First-principles data

Within r2SCAN with spin–orbit coupling, hexagonal Ba(SH)I [P63mc, no. 186] is found to have a valence spin splitting of 0.00 meV and a conduction spin splitting of 0.00 meV.
Within r2SCAN with spin–orbit coupling, monoclinic TaTe2Cl2 [C2/m, no. 12] is found to have a valence spin splitting of 0.00 meV, a valence spin splitting coefficient α of 0.00 eV Å, a conduction spin splitting of 0.00 meV and a conduction spin splitting coefficient α of 0.00 eV Å.
trigonal CsMo3Br3Cl4 [P-31c, no. 163] was studied in r2SCAN with spin–orbit coupling, where its valence spin splitting equals 0.00 meV, its valence spin splitting coefficient α equals 0.00 eV Å, its conduction spin splitting equals 0.00 meV and its conduction spin splitting coefficient α equals 0.00 eV Å.
Ge3H [R-3m] was studied in r2SCAN with spin–orbit coupling, where its valence spin splitting equals 0.00 meV, its valence spin splitting coefficient α equals 0.00 eV Å, its conduction spin splitting equals 0.00 meV and its conduction spin splitting coefficient α equals 0.00 eV Å.
monoclinic SrTiGeO5 [C2/c, no. 15] was studied in r2SCAN with spin–orbit coupling, where its valence spin splitting equals 0.00 meV, its valence spin splitting coefficient α equals 0.00 eV Å, its conduction spin splitting equals 0.00 meV and its conduction spin splitting coefficient α equals 0.00 eV Å.
BaSrS2 [P4/nmm] was studied in r2SCAN with spin–orbit coupling, where its valence spin splitting equals 0.00 meV, its valence spin splitting coefficient α equals 0.00 eV Å, its conduction spin splitting equals 0.00 meV and its conduction spin splitting coefficient α equals 0.00 eV Å.
Within r2SCAN with spin–orbit coupling, tetragonal Na6CeO5 [I4mm, no. 107] is found to have a valence spin splitting of 0.00 meV and a conduction spin splitting of 1 meV.
Within r2SCAN with spin–orbit coupling, tetragonal CsRbPbCl4 [I4mm, no. 107] is found to have a valence spin splitting of 0.00 meV, a valence spin splitting coefficient α of 0.23 eV Å, a conduction spin splitting of 23 meV and a conduction spin splitting coefficient α of 0.70 eV Å.
Within r2SCAN with spin–orbit coupling, monoclinic Na5P3O10 (sodium tripolyphosphate) [C2/c, no. 15] is found to have a valence spin splitting of 0.00 meV, a valence spin splitting coefficient α of 0.00 eV Å, a conduction spin splitting of 0.00 meV and a conduction spin splitting coefficient α of 0.00 eV Å.
Within r2SCAN with spin–orbit coupling, trigonal TlTa(PO4)2 [P-3m1, no. 164] is found to have a valence spin splitting of 0.00 meV, a valence spin splitting coefficient α of 0.00 eV Å, a conduction spin splitting of 0.00 meV and a conduction spin splitting coefficient α of 0.00 eV Å.
orthorhombic YbCO3 [Pmmn, no. 59] was studied in r2SCAN with spin–orbit coupling, where its valence spin splitting equals 0.00 meV, its valence spin splitting coefficient α equals 0.00 eV Å, its conduction spin splitting equals 0.00 meV and its conduction spin splitting coefficient α equals 0.00 eV Å.
monoclinic NaSnVO5 [C2/c, no. 15] was studied in r2SCAN with spin–orbit coupling, where its valence spin splitting equals 0.00 meV, its valence spin splitting coefficient α equals 0.00 eV Å, its conduction spin splitting equals 0.00 meV and its conduction spin splitting coefficient α equals 0.00 eV Å.